Simulation summary

In-Ga-Zn oxide (amorphous, 4:2:3 metal atomic ratio), In atom (neighbours O at 2.08, 2.11, 2.15, 2.17 and 2.20 Å; nearest metal Zn at 3.12 Å; 2.37 Å from the defect) at an O vacancy with one H 3.1 Å away (charge 0; as H on metal; the missing O was bonded to 1 In, 1 Ga and 2 Zn; the metals nearest to the vacant site are Zn at 1.9 Å, In at 2.2 Å, In at 2.4 Å, Ga at 2.7 Å and Ga at 3.4 Å)
functional: LAK on r2SCAN geometries
remark: not checked against measurements; a learned potential made the glass; it may ionize in a larger cell; the isotropic part lacks core polarization; this form is never the stable one in HSE06
¹¹⁵In Fermi contact hyperfine coupling: 143 MHz
¹¹⁵In hyperfine interaction along the principal axis of weakest coupling: 140 MHz
principal ¹¹⁵In hyperfine coupling constant of intermediate magnitude: 141 MHz
¹¹⁵In A-tensor principal value (largest by absolute value): 149 MHz

amorphous phase of InGaZnO₄ (3 K/ps quench), In atom (neighbours O at 2.05, 2.12, 2.18, 2.19 and 2.22 Å; nearest metal Zn at 3.06 Å; 4.6 Å from the defect) at an O vacancy with one H 2.5 Å away (charge 0; as H on metal; the missing O was bonded to 3 In; the metals nearest to the vacant site are In at 2.1 Å, In at 2.1 Å, In at 2.2 Å, Zn at 2.9 Å and Ga at 3.5 Å)
functional: HSE06 on r2SCAN geometries
remark: not checked against measurements; a learned potential made the glass; it may ionize in a larger cell; this method's Ga and In couplings were 30 to 70% too small in two measured radicals; the isotropic part lacks core polarization; this form is never the stable one in HSE06
¹¹⁵In Fermi contact hyperfine coupling: 167 MHz
¹¹⁵In hyperfine interaction along the principal axis of weakest coupling: 162 MHz
principal ¹¹⁵In hyperfine coupling constant of intermediate magnitude: 163 MHz
¹¹⁵In A-tensor principal value (largest by absolute value): 176 MHz

amorphous In-Ga-Zn oxide (In:Ga:Zn = 2:3:1), In atom (neighbours O at 2.09, 2.14, 2.15, 2.17 and 2.17 Å; nearest metal Zn at 3.09 Å; 6.31 Å from the defect) at an O vacancy holding one H (charge 0; as H on metal; the missing O was bonded to 1 In and 2 Ga; nearest metals Ga at 1.8 Å, Ga at 2.0 Å, In at 2.5 Å, In at 2.6 Å and Ga at 3.5 Å)
functional: LAK on r2SCAN geometries
remark: not checked against measurements; a learned potential made the glass; it may ionize in a larger cell; the isotropic part lacks core polarization; this form is never the stable one in HSE06
¹¹⁵In Fermi contact hyperfine coupling: 182 MHz
¹¹⁵In hyperfine interaction along the principal axis of weakest coupling: 181 MHz
principal ¹¹⁵In hyperfine coupling constant of intermediate magnitude: 181 MHz
¹¹⁵In A-tensor principal value (largest by absolute value): 183 MHz

In-Ga-Zn oxide (amorphous, 5:1:6 metal atomic ratio), In atom (neighbours O at 2.04, 2.08, 2.14, 2.20 and 2.27 Å; nearest metal Zn at 3.19 Å; 5.29 Å from the defect) at an O vacancy (charge +1; the missing O was bonded to 2 In and 2 Zn; nearest metals Zn at 2.1 Å, In at 2.1 Å, Zn at 2.2 Å, In at 2.3 Å and Ga at 3.7 Å)
functional: r²SCAN
remark: not checked against measurements; a learned potential made the glass; the structure isn't a minimum in HSE06; it may ionize in a larger cell; this method's Ga and In couplings were 30 to 70% too small in two measured radicals; the isotropic part lacks core polarization; this form is never the stable one in HSE06
¹¹⁵In Fermi contact hyperfine coupling: 99.0 MHz
¹¹⁵In hyperfine interaction along the principal axis of weakest coupling: 97.0 MHz
principal ¹¹⁵In hyperfine coupling constant of intermediate magnitude: 98.0 MHz
¹¹⁵In A-tensor principal value (largest by absolute value): 102 MHz

In-Ga-Zn oxide (amorphous, 10:1:1 metal atomic ratio), In atom (neighbours O at 2.11, 2.12, 2.13, 2.21 and 2.21 Å; nearest metal In at 3.21 Å; 4.72 Å from the defect) at an O vacancy holding one H (charge 0; as H on metal; the missing O was bonded to 4 In; nearest metals In at 1.9 Å, In at 2.0 Å, In at 2.5 Å, In at 2.9 Å and In at 4.1 Å)
functional: r²SCAN
remark: not checked against measurements; a learned potential made the glass; it may ionize in a larger cell; this method's Ga and In couplings were 30 to 70% too small in two measured radicals; the isotropic part lacks core polarization; this form is never the stable one in HSE06
¹¹⁵In Fermi contact hyperfine coupling: 61.0 MHz
¹¹⁵In hyperfine interaction along the principal axis of weakest coupling: 58.9 MHz
principal ¹¹⁵In hyperfine coupling constant of intermediate magnitude: 59.1 MHz
¹¹⁵In A-tensor principal value (largest by absolute value): 65.0 MHz

amorphous indium-zinc oxide (5:1 In:Zn), In atom (neighbours O at 2.08, 2.09, 2.14, 2.20 and 2.23 Å; nearest metal Zn at 2.92 Å; 2.09 Å from the defect) at an O vacancy with one H 2.6 Å away (charge 0; as H on metal; the missing O was bonded to 3 In; the metals nearest to the vacant site are In at 2.0 Å, In at 2.1 Å, In at 2.3 Å, Zn at 3.3 Å and Zn at 3.3 Å)
functional: LAK on r2SCAN geometries
remark: not checked against measurements; a learned potential made the glass; it may ionize in a larger cell; the isotropic part lacks core polarization; this form is never the stable one in HSE06
¹¹⁵In Fermi contact hyperfine coupling: 106 MHz
¹¹⁵In hyperfine interaction along the principal axis of weakest coupling: 95.0 MHz
principal ¹¹⁵In hyperfine coupling constant of intermediate magnitude: 96.0 MHz
¹¹⁵In A-tensor principal value (largest by absolute value): 126 MHz

In-Ga-Zn oxide (amorphous, 2:1:3 metal atomic ratio), In atom (neighbours O at 2.20, 2.20, 2.24, 2.28 and 2.37 Å; nearest metal Zn at 2.99 Å; 2.13 Å from the defect) with the most spin in its sphere at an O vacancy with one H 2.9 Å away (charge 0; as H on metal; the missing O was bonded to 3 In; the metals nearest to the vacant site are In at 2.1 Å, In at 2.5 Å, In at 2.6 Å, Ga at 2.7 Å and Ga at 3.1 Å)
functional: HSE06 on r2SCAN geometries
remark: not checked against measurements; a learned potential made the glass; the structure isn't a minimum in HSE06; it may ionize in a larger cell; this method's Ga and In couplings were 30 to 70% too small in two measured radicals; the isotropic part lacks core polarization; this form is never the stable one in HSE06
¹¹⁵In Fermi contact hyperfine coupling: 5050 MHz
¹¹⁵In hyperfine interaction along the principal axis of weakest coupling: 4975 MHz
principal ¹¹⁵In hyperfine coupling constant of intermediate magnitude: 4978 MHz
¹¹⁵In A-tensor principal value (largest by absolute value): 5198 MHz

amorphous indium-gallium oxide (1:1 In:Ga), In atom (neighbours O at 2.04, 2.09, 2.13, 2.14 and 2.18 Å; nearest metal Ga at 2.94 Å; 4.82 Å from the defect) at an O vacancy holding one H (charge 0; as H on metal; the missing O was bonded to 2 In and 1 Ga; nearest metals Ga at 2.0 Å, In at 2.0 Å, In at 2.1 Å, In at 3.7 Å and Ga at 3.7 Å)
functional: HSE06 on r2SCAN geometries
remark: not checked against measurements; a learned potential made the glass; it may ionize in a larger cell; this method's Ga and In couplings were 30 to 70% too small in two measured radicals; the isotropic part lacks core polarization; this form is never the stable one in HSE06
¹¹⁵In Fermi contact hyperfine coupling: 95.0 MHz
¹¹⁵In hyperfine interaction along the principal axis of weakest coupling: 94.0 MHz
principal ¹¹⁵In hyperfine coupling constant of intermediate magnitude: 94.0 MHz
¹¹⁵In A-tensor principal value (largest by absolute value): 98.0 MHz